Simulation summary

r2SCAN+rVV10 run on monoclinic GeMoSe5 in P2_1/c finished: calculated energy band gap = 1.51 eV